DFT results

Task: estimate the r²SCAN+rVV10 result for the band of the O-H stretch of OH bonded to two Zr (one mode per cell) at the reacting site after the step O-H* + HfCl4 → O-HfCl3* + HCl on OH-terminated monoclinic ZrO2(-111) (4.5 bridging OH nm⁻²) (A_cell = 1.3 nm²) (remark: such values missed their lab check in r2SCAN+rVV10; the product may have lower forms).
Answer: harmonic vibrational frequency 3711 cm-1, anharmonic frequency (Morse estimate) 3520 cm-1 and harmonic wavenumber after deuteration (H → D) 2701 cm-1

Q: What does LAK on r²SCAN geometries give for InGaZnO4 (space group R3m) doped with 1.4×10²¹ cm⁻³ P on 11.1% of the Zn sites (gallium and zinc occupying different crystal layers, neutral dopant superlattice, r2SCAN cell parameters of the undoped host, site symmetry m (Cs), SOC excluded) (remark: not checked against measurements; the host is distorted throughout the cell; another form is close in energy, and other methods may prefer it; the valence band edge is ill-defined)?
A: The theoretical mean energy of the second-lowest impurity band in the gap relative to the VBM is 1.24 eV, the theoretical onset of the second-lowest impurity band in the band gap above the VBM is 1.01 eV, the theoretical top of the second-lowest impurity band in the gap above the valence band edge is 1.30 eV, the filling of the second-lowest dopant-induced band in the gap is 100 %, the share on P of the second-lowest impurity band in the gap is 30 % and the fraction on the neighbours of P of the second-lowest impurity band in the gap is 50 %.

Q: What does HSE give for Tc substituting for Si (TcSi) in β-silicon nitride (charge +1, spin 1, about Cs symmetry, nucleus: N with 2 Si at 1.76 Å and 1 Tc at 1.92 Å, 1.92 Å from the atom with the most spin)?
A: The p contribution to the site's PAW-sphere spin magnetisation is 0.076 electrons.

Task: estimate the r²SCAN on HSE06 geometries result for a vacancy–N defect pair (VO–NO) in hexagonal lanthanum oxide (charge 0, spin 1/2, on the O site with 6 La at a mean 2.73 Å and the O site with 4 La at a mean 2.39 Å, about Cs symmetry, nucleus: La with 6 O at 2.30 to 2.71 Å, 3.91 Å from the atom with the most spin, mean of 2 alike) (remark: the isotropic part lacks core polarization).
Answer: A_iso(¹³⁹La) 156 MHz and lanthanum-139 axial hyperfine parameter b (with A∥ = a + 2b) 23.6 MHz